Calculated properties

With r2SCAN-D4//rev-vdW-DF2, we obtain for the sublimation Ga2(C7H10F6NO2)2(Me)4(s) → Ga2(C7H10F6NO2)2(Me)4(g) (C7H10F6NO2 has SMILES COCCNCC([O-])(C(F)(F)F)C(F)(F)F) (molecular solid in P21/c, primitive cell of 2 formula units, assumed to pack like the corresponding indium compound) (remark: the same calculation in rev-vdW-DF2 missed its lab check on differences between like compounds; the molecule's bonds changed as the crystal relaxed, so its structure may be wrong; the molecule's bonding changes as it leaves the crystal) an enthalpy change on sublimation at 298 K of 150.2 kJ/mol.
Calculations on a Ge–Zr defect pair (Ge_Y–Zr_Y) in cubic Y2O3 (Ia-3) (charge +1, spin 1/2, on the Y site with 6 O at a mean 2.28 Å and the Y site with 6 O at a mean 2.28 Å, about C1 symmetry, nucleus: O with 3 Y at 2.23 to 2.26 Å and 1 Ge at 2.46 Å, 2.46 Å from the atom with the most spin) with r2SCAN on HSE06 geometries (remark: this charge is never the stable one) yield a ¹⁷O quadrupolar coupling constant C_Q of -1.58 MHz and a Voronoi atomic spin population ρ of 0.099 electrons.
With ωB97M-V/SMD//B3LYP-D4, we obtain for H3O⁺-assisted hydrolysis of Ga(OH)F(H2O)–OGa(OH)2(H2O) (a cluster mimicking Ga2O3) at the Ga–O bond in water (3 additional explicit water molecules, 1 M etchant, hydrolysis) (remark: this method missed its lab check; the metal has fewer neighbors than in many solids, so may react far more easily than its film; the metal may hold too few waters; ωB97M-V's barriers on metals are below measured ones; forms with a further bridge, which can be much lower, were left out) a gas-phase electronic energy term in the Gibbs free energy barrier ΔG‡ at 25 °C of 80.9 kJ/mol, a solvation contribution to the Gibbs free energy of activation (implicit solvent, 25 °C) of -29.4 kJ/mol, a ZPE contribution to ΔG‡ at 25 °C of -1.1 kJ/mol, a thermal enthalpy term in the activation free energy at 25 °C of -4.4 kJ/mol and an entropy term (-TΔS) of the free energy barrier at 25 °C of 8.6 kJ/mol.
With DFT (LDA), we obtain for polar orthorhombic (Pca21) HfO2 with Er on 6.25% of the cation sites and compensating vacancies on 1.56% of the O sites ((001) film at -2% biaxial strain, one quasi-random Hf30Er2O63 cell, lowest unconstrained path found for polarization reversal in 32 formula units) (remark: not checked against measurements; the path passes a structure below both polar states) a transition-state energy for polarization switching, relative to the initial polar state of 31.1 meV per formula unit.
With r2SCAN-D4//ωB97X-D3(BJ), we obtain for the gas-phase ligand exchange Ru(acac)2(CO)2 + SiH(CH3)3 → RuH(acac)(CO)2 + Si(CH3)3(OC(CH3)(CHC(CH3)(O))) (acac: acetylacetonate) (remark: not checked against measurements) a ΔH_r(T = 298 K) of 20.4 kJ/mol.
Calculations on the reaction Ir(MeCp)* → Ir(cyclo[C(CH2)CHCHCHCH])* + H* on Ir(100) with r2SCAN+rVV10//rev-vdW-DF2 (remark: the same calculation in rev-vdW-DF2 missed its lab check; the barrier may be too low, as DFT didn't follow the whole path) yield a barrier height from the adsorbed reactant to the transition state of 0.55 eV.
Calculations on La on Si's site in NbSi2 (P6222) (rich limits set by the pure elements or spontaneous vacancies, ignoring other compounds) with DFT (r2SCAN) (remark: not checked against measurements) yield a heat of solution of bulk lanthanum at the Nb-rich limit of 3.68 eV and a heat of solution of bulk lanthanum at the Si-rich limit of 4.48 eV.
With r2SCAN + harmonic transition-state theory, we obtain for Br_i diffusion in Ta2N (P-31m) (slowest axis ∥ [001]) (remark: not checked against measurements; the lowest interstitial has a host atom off its site, which may take a high barrier to reach; in the undisturbed crystal it would dissolve less, bind to vacancies more strongly and perhaps move faster; the small cell strains the interstitial, raising its energy; the small cell strains the saddle, raising its energy; most of the impurity would be trapped at vacancies, so a measured diffusivity would be lower; reaching this path from the most stable site may cost more) a base-10 logarithm of the diffusivity D (m²/s) at 100 °C of -37.7, a base-10 logarithm of the diffusivity D (m²/s) at 400 °C of -24.0, a base-10 logarithm of the diffusivity D (m²/s) at 800 °C of -17.6, an activation energy for diffusion from the Arrhenius slope at 400 °C of 2.27 eV and a log₁₀[D₀/(m² s⁻¹)] at 400 °C of -7.0.
With r2SCAN+rVV10 on rev-vdW-DF2 geometries, we obtain for an ordered monolayer of the silanetriol C11H27NO3Si (O-H* + R-Si(OH)3 → O-Si(OH)2R* + H2O, R = 11-aminoundecyl) on hydroxylated α-Al2O3(0001), with 15.3 bridging OH per nm² (remark: not checked against measurements; the silanes aren't cross-linked; a small difference, which magnifies errors) an energy change per molecule added on taking the packing density from 3.41 to 5.11 per nm² (negative if energy is released) of -0.1 eV.
With DFT (r2SCAN), we obtain for near-interface Zn_Al in an a-Al2O3/a-InGa3Zn2O8 stack (2.0 Å into the amorphous Al2O3 from interface 2, at a site bonded to 4 O, Fermi level at the VBM of amorphous InGa3Zn2O8, against hcp Zn and fcc Al) (remark: one site in one model; not converged with the cell's size; not checked against measurements) a ΔH_f (q = +1) of 5.01 eV.
Calculations on a single W adatom at an A step (with a square microfacet) of Os(0001) with transition-state theory on r2SCAN+rVV10 (remark: this method missed its lab check on barriers) yield an interlayer mass-transport rate per path, hopping mechanism, downward, at 25 °C of 5.2e-10 s⁻¹, an interlayer mass-transport rate per path, hopping mechanism, downward, at 100 °C of 1.3e-05 s⁻¹, an interlayer mass-transport rate per path, hopping mechanism, downward, at 250 °C of 1.3 s⁻¹ and an interlayer mass-transport rate per path, hopping mechanism, downward, at 400 °C of 740 s⁻¹.
Calculations on gaseous C6H5Br (name: bromobenzene) with G0W0@ωB97X-D3(BJ)//ωB97X-D3(BJ) yield a vertical ionization energy from occupied level 13 (counted from the HOMO, degenerate levels as one) of 19.6 eV.
With G0W0@ωB97X-D3(BJ)//ωB97X-D3(BJ), we obtain for gaseous OsOCl3 (name: trichlorooxoosmium) (remark: not checked against measurements) a vertical ionization energy from occupied level 1 (counted from the HOMO, degenerate levels as one) of 9.4 eV, a vertical ionization energy from occupied level 2 (counted from the HOMO, degenerate levels as one) of 9.7 eV, a vertical ionization energy from occupied level 3 (counted from the HOMO, degenerate levels as one) of 11.8 eV, a vertical ionization energy from occupied level 4 (counted from the HOMO, degenerate levels as one) of 12.0 eV, a vertical ionization energy from occupied level 5 (counted from the HOMO, degenerate levels as one) of 12.4 eV and a vertical ionization energy from occupied level 6 (counted from the HOMO, degenerate levels as one) of 13.0 eV.
With hybrid DFT (HSE06), we obtain for a vacancy of Ca next to interstitial F in CaF2 (Fm-3m) (in its lowest form at each charge) (remark: the supercell may bias an open shell's anisotropy; not checked against measurements) a CTL (-1/-2) referenced to the valence band edge, cell volume changed hydrostatically by -1.5% of 2.694 eV, a CTL (-1/-2) referenced to the valence band edge, cell volume changed hydrostatically by +1.5% of 2.591 eV, an ε(-1/-2) − E_VBM at -2% (001) biaxial strain, lowest-energy orientation of 2.680 eV, an ε(-1/-2) − E_VBM at +2% (001) biaxial strain, lowest-energy orientation of 2.430 eV, an ε(-1/-2) − E_VBM for the lowest-energy orientation under [110] uniaxial stress at -1% strain of 2.644 eV and an ε(-1/-2) − E_VBM for the lowest-energy orientation under [110] uniaxial stress at +1% strain of 2.610 eV.
Calculations on a recoil event initiated on the oxygen sublattice of Si2N2O (sinoite structure, axes c < b < a, PKA bonded to 2 Si, 200-atom supercell, 0 K, recoil about 3° off [010] and 74° from the nearest bond direction, impact parameter 1.6 Å to the Si atom 0.4 Å ahead, single trajectory at 18.8 eV PKA energy) with PBEsol on r2SCAN geometries (remark: not checked against measurements) yield an E_stored (relaxed defect configuration) of 7.78 eV.
With LAK on r2SCAN geometries, we obtain for an O atom (neighbours Ga at 1.96 Å (which has 4 O), Zn at 2.02 Å (4 O), Ga at 2.07 Å (4 O), Zn at 2.10 Å (4 O); 2.48 Å from the defect) at an O vacancy (charge +2; the missing O was bonded to 1 Ga and 3 Zn; nearest metals Ga at 2.1 Å, Zn at 2.3 Å, Zn at 2.4 Å, Zn at 2.5 Å and Zn at 3.2 Å) in gallium zinc oxide (amorphous, 1 Ga per 2 Zn) (remark: such values missed their lab check; a learned potential made the glass) a ¹⁷O QCC (C_Q) of -3.59 MHz and a quadrupolar asymmetry of 0.24.
With RPBE//rev-vdW-DF2, we obtain for the reaction Ni(CH2CHCH)* → Ni* + CH2CHCH* on Al/Ni-terminated NiAl(110) precovered with 6.4 Al(CH3) per nm² (simulation cell of 0.94 nm² in the surface plane) (remark: this method puts whole depositions too far uphill; the layer rearranges into a higher form than its reference, and a lower one may exist; an adsorbed state may be short-lived) a ΔE_rxn (species adsorbed separately) of 0.08 eV.
With PBEsol ΔSCF on r2SCAN+rVV10 geometries, we obtain for an N atom (in C6H19HfN3; bonded to H, 2 C and Hf; donating an H bond to O) of reacted Hf(NMe2)4 (split into C6H19HfN3 (with H from the slab, on Hf and O) and C2H7N (with H from the slab, with no bond to the surface)) on hydroxylated (-111) surface of monoclinic HfO2 (2.3 terminal OH/nm², 2.3 bridging OH/nm², 2.3 H2O/nm²) (at a coverage of 0.76/nm²) (remark: its lab check passed, but had no case like this; other products may be lower) a N 1s BE (vs. E_vac of the adsorbate-free surface, one-point calibration to experiment) of 404.91 eV.
Calculations on single Ca atom on suspended single-layer 1T-SnS2 with one V_S in the top face with HSE06+rVV10 on r2SCAN+rVV10 geometries (remark: not checked against measurements; a trap on the path costs more to leave; from below, a trap on the path costs more to leave) yield a permeation barrier through the sheet from the upper side, relative to the adsorption site where the atom lands of 1.41 eV and an energy barrier for penetration through the sheet from below, measured from the landing site of 1.87 eV.
Calculations on F-43m AlSb containing 5.4×10²⁰ cm⁻³ of O_Sb defects (3.12% of Sb sites) (neutral impurity centers of point symmetry 3m, periodically repeated, lattice vectors from the r2SCAN+rVV10 pristine crystal) with DFT (r2SCAN) (remark: not checked against measurements) yield a ⟨Δa/a⟩ expected on full cell relaxation of -0.651 %, a lattice strain Δa/a_0 normalised by the number of dopant atoms per unit volume of -12.17 Å^3 and a calculated bandgap shift caused solely by the dopants' lattice strain of -0.027 eV.
Calculations on the 11 O atoms (those within 4 Å of the defect) at interstitial H (charge -1; as H on metal; nearest metals Zn at 1.6 Å, Zn at 1.7 Å, Ga at 3.0 Å, Ga at 3.1 Å and Zn at 3.6 Å) in In-Ga-Zn oxide (amorphous, 1:1:4 metal atomic ratio) with DFT (r2SCAN) (remark: not checked against measurements; a learned potential made the glass; usually not the lowest form at this charge; without the cell's charged background, about 0.2 eV higher per unit of positive charge) yield an average initial-state O 1s BE shift vs. the same atoms in the defect-free cell of 0.07 eV.
With r2SCAN+rVV10, we obtain for (Be, Hf)-codoped w-AlN with Be on 12.5% and Hf on 12.5% of cation sites (zero pressure, single Al36Be6Hf6N48 SQS realization, uniform (no nucleation or domain walls) switching through the layered hexagonal structure) a mean anion–cation relative displacement of 1.087 angstrom and an effective charge of an anion over its travel of -2.95 e.
Calculations on gaseous NiHBr (name: bromohydridonickel) with binary-encounter-Bethe (BEB) theory on G0W0 levels//ωB97X-D3(BJ) (remark: not checked against measurements) yield an electron-impact total ionization cross section (TICS) at 12 eV of 0.462 Å², an electron-impact total ionization cross section (TICS) at 15 eV of 1.71 Å², an electron-impact total ionization cross section (TICS) at 20 eV of 3.56 Å², an electron-impact total ionization cross section (TICS) at 30 eV of 5.86 Å², an electron-impact total ionization cross section (TICS) at 50 eV of 7.61 Å² and an electron-impact total ionization cross section (TICS) at 70 eV of 7.95 Å².
With RPBE//r2SCAN+rVV10, we obtain for the etch reaction LaCl3(s) + 2 Hdmae(g) → LaCl(dmae)2(g) + 2 HCl(g) (dmae = 2-dimethylaminoethoxide) of bulk LaCl3 (P63/m) (remark: only r2SCAN+rVV10 has a lab check's verdict) a net reaction energy per atom removed of 1.93 eV.
With r2SCAN+rVV10, we obtain for the band of the Hf-O stretch of OH bonded to Hf (the highest in wavenumber of 3 such; one mode per cell) at the reacting site after the step O-Hf(C5H5)(OH)2* + H2O → O-Hf(OH)3* + CpH (earlier: HfCp(NMe2)3 binds at O-H and loses NMe2 as HNMe2, then H2O replaces the grafted group's NMe2 with OH, releasing HNMe2 (twice)) on α-cristobalite SiO2(101) with a single-silanol density of 4.9 nm⁻² (lateral cell size 1.6 nm²) (remark: the product may have lower forms) a mean length of the bonds involved in the stretch of 1.909 angstrom and a longitudinal interatomic force constant (Cartesian IFC) of the bond of 25.6 eV/Å².
With r2SCAN-D4/SMD//B3LYP-D4, we obtain for the Si–N bond-breaking reaction between HF and SiF3-NHSiF3 (silicon nitride in the cluster approximation) under aqueous conditions (associative attack at 1 molar etchant, with 3 more water molecules included explicitly) (remark: this method missed its lab check) a relative Gibbs free energy of transition state 4 at 25 °C (Si–N bond cleavage and H transfer, separated reactants = 0) of -24.4 kJ/mol and a relative Gibbs energy of the post-reaction complex (25 °C, separated reactants as zero) of -46.2 kJ/mol.
Calculations on interstitial H near the interface of SiO2 on Si(110) (4.4 Å into the amorphous SiO2 from interface 1, bonded to 1 O at charge +1, bonded to 1 Si at charge -1, Fermi level at the VBM of Si, against H2 molecules) with DFT (r2SCAN) (remark: one site in one model; its rebonding leaves an atom further out short of a bond; not checked against measurements) yield a ΔH_f (q = -1) of 1.53 eV.
With harmonic transition-state theory on optB88-vdW//rev-vdW-DF2, we obtain for the bond-breaking step that turns adsorbed CH3CH2CH3 into adsorbed CH3CH2CH2 plus hydrogen adatom on Si/Ti-terminated Ti5Si3(0001) (remark: the same calculation in rev-vdW-DF2 missed its lab check on barriers; the program warned about an electronic state) a log10 k_fwd (s⁻¹) at 200 °C of 9.4, a log10 k_fwd (s⁻¹) at 300 °C of 10.0, a log10 k_fwd (s⁻¹) at 400 °C of 10.3, a log10 k_b (s⁻¹ per site, unit coverages) at 300 °C of -5.8 and a log10 of the reactive sticking probability at 300 °C of -2.2.
With DFT (r2SCAN), we obtain for a C-on-O substitution (C_O) in tetragonal perovskite TiBaO3 (Wyckoff position 2c, coordinated by 2 Ti at an average distance of 1.99 Å) (remark: the perfect host is probably unstable at 0 K; the spin is unsure) a number of unpaired electrons in the +6 charge state of 0.0.
Calculations on the nearest metal to an H on metal at an O vacancy holding one H (charge -1; with two electrons trapped on metals) in indium zinc oxide (amorphous, 2 In per 1 Zn) with HSE06 ΔSCF on r2SCAN geometries (remark: not checked against measurements; a learned potential made the glass; without the cell's charged background, about 0.2 eV higher per unit of positive charge; most sites may ionize in a larger cell; some sites aren't minima in HSE06; some sites include a lasting rearrangement of the glass; most sites are probably less stable than at charge +1) yield a Zn 2p XPS binding-energy shift from the element's average in the defect-free film (lowest of 8 sites occupied by Zn) of -0.02 eV and a shift in Zn 2p core-electron binding energy (ΔCEBE) from the Zn average of the film without defects, maximum of 8 zinc sites of 0.41 eV.
Calculations on an O atom (bonded to 1 Ga and 2 Zn; to 2 Ga and 1 Zn without the defect; 2.36 Å from the defect) at interstitial H (charge -1; as a hydroxyl; nearest metals Ga at 2.5 Å, Zn at 2.6 Å, Zn at 2.8 Å, Zn at 2.8 Å and Ga at 3.1 Å) in gallium zinc oxide (amorphous, 1 Ga per 1 Zn) with LAK on r2SCAN geometries (remark: such values missed their lab check; a learned potential made the glass; metals trap two of the electrons; includes a lasting rearrangement of the glass) yield a ¹⁷O QCC (C_Q) of 4.39 MHz.
Calculations on TaLiO3 (R3c) (LiNbO3-type crystal, [10-11] tensile test, cell otherwise free to relax) with DFT (r2SCAN) (remark: past the first instability in r2SCAN) yield a dilatation at 10% applied strain in tension of 7.2 %.